Ag₃S₂O₇ in P1̄, No. 2 by DFT (r2SCAN) => formation energy -1.0 eV/atom
Ba2IrO4 in I4/mmm by DFT (r2SCAN) => formation energy -2.1 eV/atom
CoNi₅Cu₅ZnH₆ in Pmmm, No. 47 by DFT (r2SCAN) => formation energy 0.0 eV/atom
K4Cu2Te2S in C2/c by DFT (r2SCAN) => formation energy -0.9 eV/atom
CuIn₈Ga₇Al₁₆O₄₈ in P2, No. 3 by hybrid DFT (HSE06) => formation energy -2.3 eV/atom
Hg₂CdTe₂S in Cmc2₁, No. 36 by r²SCAN+rVV10 => formation energy -0.3 eV/atom
MgSnSe2 in Pnma by r²SCAN+rVV10 => formation energy -0.9 eV/atom
1T-hafnium ditelluride in P3̄m1, No. 164 by r²SCAN+rVV10 => formation energy -1.0 eV/atom
Cu₃GaAl₈O₁₅ in Cm, No. 8 by DFT (r2SCAN) => formation energy -2.7 eV/atom
Sc₂HfO₅ in C2/c, No. 15 by DFT (r2SCAN) => formation energy -3.8 eV/atom
KBaScWO6 in P3m1 by DFT (r2SCAN) => formation energy -3.0 eV/atom
ordered In₀.₅Ga₁.₅O₃ in P1̄, No. 2 by DFT (r2SCAN) => formation energy -2.0 eV/atom
RaGeSi₅N₈ in Pmn2₁, No. 31 by hybrid DFT (HSE06) => formation energy -1.0 eV/atom
AgNpO4 in R-3m by DFT (r2SCAN) => formation energy -2.0 eV/atom
Zn₄PS₂Br in Pc, No. 7 by DFT (r2SCAN) => formation energy -0.8 eV/atom
Ba₄IrPb₁₂ in Im3̄m, No. 229 by DFT (r2SCAN) => formation energy -0.4 eV/atom
ZrGe₇O₁₆ in I4̄, No. 82 by hybrid DFT (HSE06) => formation energy -1.9 eV/atom
TiPd₇I in P1̄, No. 2 by r²SCAN+rVV10 => formation energy -0.3 eV/atom
CuBeGaSe3 in P21 by r²SCAN+rVV10 => formation energy -0.7 eV/atom
ordered CaMg₀.₅Cd₀.₅S₂ in P4/mmm, No. 123 by r²SCAN+rVV10 => formation energy -1.8 eV/atom
Mg5CdO6 in C2/m by DFT (r2SCAN) => formation energy -2.6 eV/atom
ordered In₀.₂₅Al₀.₇₅N in Pmn2₁, No. 31 by DFT (r2SCAN) => formation energy -1.2 eV/atom
GdBi31O16Se31S in P4mm by r²SCAN+rVV10 => formation energy -0.8 eV/atom
rock-salt ZnO in Fm-3m by hybrid DFT (HSE06) => formation energy -1.4 eV/atom [experiment: ZnO (wurtzite, P63mc): formation enthalpy = -83.17 kcal/mol]